Calculated properties

formula, symmetry, system, functional, remark, result
silicon carbide, P6_3mc, "6H phase, sheared along [1-100] on (0001), remaining stresses zero", HSE06 on r²SCAN geometries, on a coarse k-mesh that may miss the band edges, band-gap energy at the highest point of the r2SCAN stress–strain curve 0.77 eV
aluminum antimonide, F-43m, under [110] uniaxial tensile stress, DFT-r2SCAN, on a k-mesh that may miss the band edges, calculated E_g at 0% strain in tension 1.50 eV; calculated E_g at 1% strain in tension 1.42 eV; calculated E_g at 2.5% strain in tension 1.28 eV; calculated E_g at 5% strain in tension 1.00 eV; calculated E_g at 7.5% strain in tension 0.75 eV; calculated E_g at 10% strain in tension 0.53 eV
SiO2, P3121, "α-quartz structure, in shear on (01-11) along [-12-1-3], other stresses relaxed", HSE06 on r²SCAN geometries, "the indices depend on the axes' setting, which may be turned 180° about c from the usual one; on a coarse k-mesh that may miss the band edges", band gap (at r2SCAN's first peak of stress) 6.10 eV